An O atom (neighbours Ga at 1.84 Å (which has 3 O), In at 2.05 Å (6 O), In at 2.28 Å (6 O); 3.01 Å from the defect) at an O vacancy (charge +1; the missing O was bonded to 2 In, 1 Ga and 1 Zn; nearest metals Ga at 2.0 Å, Zn at 2.5 Å, In at 2.7 Å, In at 3.1 Å and In at 3.6 Å) in amorphous In-Ga-Zn-O (In:Ga:Zn = 3:2:1) was studied in LAK on r2SCAN geometries (remark: not checked against measurements; a learned potential made the glass; it may ionize in a larger cell; this form is never the stable one in HSE06), where its contact hyperfine parameter for O-17 equals -61.3 MHz, its ¹⁷O hyperfine tensor eigenvalue closest to zero equals -52.9 MHz, its ¹⁷O hyperfine tensor eigenvalue of second-largest magnitude equals -53.6 MHz and its largest-magnitude principal component of the oxygen-17 hyperfine interaction equals -77.4 MHz.
An O atom (neighbours Zn at 2.02 Å (which has 3 O), Zn at 2.08 Å (3 O), In at 2.16 Å (5 O), In at 2.16 Å (5 O); 2.65 Å from the defect) at an O vacancy holding two H (charge +1; as two H on metals; the missing O was bonded to 1 In and 3 Zn; nearest metals Zn at 1.8 Å, In at 2.0 Å, Zn at 2.1 Å, Zn at 3.0 Å and Zn at 3.1 Å) in low-density a-InGaZnO4 model with ρ = 4.75 g·cm⁻³ was studied in r2SCAN (remark: a learned potential made the glass; the structure isn't a minimum in HSE06; this form is never the stable one in HSE06), where its contact hyperfine parameter for O-17 equals -2.8 MHz, its ¹⁷O hyperfine tensor eigenvalue closest to zero equals 3.1 MHz, its ¹⁷O hyperfine tensor eigenvalue of second-largest magnitude equals 3.3 MHz and its largest-magnitude principal component of the oxygen-17 hyperfine interaction equals -14.8 MHz.
An O atom (neighbours Zn at 1.94 Å (which has 4 O), Zn at 2.00 Å (4 O), Zn at 2.01 Å (4 O), Zn at 2.04 Å (4 O); 2.44 Å from the defect) at interstitial H (charge 0; as H on metal; nearest metals Zn at 1.7 Å, Zn at 1.8 Å, Zn at 2.9 Å, Zn at 3.2 Å and Zn at 3.2 Å) in In-Zn-O in the amorphous phase (In:Zn at. ratio 1:5) was studied in LAK on r2SCAN geometries (remark: a learned potential made the glass; this form is never the stable one in HSE06), where its contact hyperfine parameter for O-17 equals -57.0 MHz, its ¹⁷O hyperfine tensor eigenvalue closest to zero equals -31.0 MHz, its ¹⁷O hyperfine tensor eigenvalue of second-largest magnitude equals -31.0 MHz and its largest-magnitude principal component of the oxygen-17 hyperfine interaction equals -107 MHz.
An O atom (neighbours Zn at 1.95 Å (which has 4 O), In at 2.11 Å (5 O), In at 2.15 Å (5 O), In at 2.22 Å (6 O); 3.22 Å from the defect) at an O vacancy (charge +1; the missing O was bonded to 2 In, 1 Ga and 1 Zn; nearest metals In at 1.9 Å, Zn at 2.2 Å, In at 2.4 Å, Ga at 2.6 Å and Ga at 3.7 Å) in amorphous In-Ga-Zn-O (In:Ga:Zn = 2:3:1) was studied in HSE06 on r2SCAN geometries (remark: not checked against measurements; a learned potential made the glass; it may ionize in a larger cell; this form is never the stable one in HSE06), where its contact hyperfine parameter for O-17 equals -56.5 MHz, its ¹⁷O hyperfine tensor eigenvalue closest to zero equals -47.6 MHz, its ¹⁷O hyperfine tensor eigenvalue of second-largest magnitude equals -47.9 MHz and its largest-magnitude principal component of the oxygen-17 hyperfine interaction equals -74.0 MHz.